DFT results

We ran DFT (r2SCAN) on a LaN2OTa(010) slab (Pbcm) (film thickness 8.4 Å) and found that its surface energy γ is 1.47 J m⁻².

When the (100) surface of Mn-Co-Ni compound Mn2CoNi (I-4m2) (film thickness 7.0 Å) is calculated with PET-OMat-S (machine-learned potential), the surface energy γ is 2.45 J m⁻².

When the (110) surface of Ta-Mo-Fe compound Ta2MoFe (Fm-3m) (film thickness 6.6 Å) is calculated with DFT (r2SCAN) (remark: doubtful), the surface energy γ is 3.03 J m⁻².

When the (10-10) surface of Pd3AgCu2 (P-3m1) (4.7 Å film) is calculated with DFT (r2SCAN), the surface energy γ is 1.66 J m⁻².